DFT results

With HISS+SOC, we obtain for the (010) surface of CdZn4S3Te2 (space group Imm2) (d_slab = 4.1 Å) (remark: doubtful: it includes the strain energy of another functional's geometry) a surface energy per unit area of 0.28 J/m2.
With optB88-vdW, we obtain for TiNb3C2N2 (space group I4/mmm) (remark: doubtful: it includes the strain energy of another functional's geometry) a ΔHf of -1.21 eV per atom.
With r²SCAN+SOC, we obtain for Pd11SiIn4 (space group C2) (large pair separation) (remark: doubtful: it includes the strain energy of another functional's geometry) a pair interaction energy (negative = attractive) of -0.205 eV.
Calculations on Vac_{Ba}× in BaSrCoWO6 (space group F-43m) (40-atom supercell, referenced to the pure elements) with GGA-PBEsol (remark: not the ground state) yield a defect formation energy of 5.97 eV.